Simulation summary

1. TaNbN in P31m, S substituting for N (site 1 of 2), 1 in 9: MACE-MPA-0 (machine-learned potential) substitution energy E_sub 2.0 eV